{"compound": "hydroxylated monoclinic HfO2(-111) surface (2.3 terminal OH/nm², 2.3 bridging OH/nm²)", "system": "C atom (bonded to O and Co; C-O 1.16 Å, C-Co 1.73 Å) of intact adsorbed Co(CO)3(NO), coverage 0.76 per nm²", "method": "PBEsol ΔSCF on r2SCAN+rVV10 geometries", "remark": "its lab check passed, but had no case like this; a bond of the surface opens; less sure, as electrons probably drifted into a level that the hole pulls down", "C 1s binding energy (referenced to the vacuum level of the adsorbate-free surface, calibrated to one measured line) [eV]": 291.94}
{"compound": "α-cristobalite SiO2(101) with 4.9 single silanols per nm²", "system": "C atom (in C3H8O3V; bonded to 3 H and C; one of 2 alike) of the adsorbed product of the step O-VO(OiPr)2* + H2O → O-VO(OH)(OiPr)* + iPrOH (earlier: VO(OiPr)3 binds at O-H and loses OiPr as iPrOH), coverage 0.61 per nm²", "method": "HSE06 ΔSCF on r2SCAN+rVV10 geometries", "remark": "its lab check passed, but had no case like this; the product may have lower forms", "C 1s binding energy (referenced to the vacuum level of the adsorbate-free surface, calibrated to one measured line) [eV]": 290.13}